First-principles data

La-Y compound LaY (R3m, no. 160), (01-12)-oriented surface by r2SCAN → surface formation energy 0.87 J/m2
Gd-Ni-Al compound GdNi2Al3 (P6/mmm, no. 191), (11-21)-oriented surface by r2SCAN → surface formation energy 1.83 J/m2
CuSn2As3 (Cc), (110) surface by r2SCAN+rVV10 → surface formation energy 0.78 J/m2
BaMn2O4 (Pbcm), (100) surface by r2SCAN+rVV10 → surface formation energy 0.79 J/m2
Cs-Au-Bi compound Cs2Au3Bi5 (Ibam, no. 72), (100)-oriented surface by r2SCAN+rVV10 → surface formation energy 0.43 J/m2
Tl2S3 (R-3m), (11-26) surface by r2SCAN+rVV10 (remark: perhaps lowered by a distortion) → surface formation energy 0.37 J/m2
CoCd3In8Sn4As16 (116) surface (I-4m2, no. 119) by r2SCAN+rVV10 → surface formation energy 0.78 J/m2
Ca4Al2Si2O11 (100) surface (C2, no. 5) by r2SCAN → surface formation energy 1.44 J/m2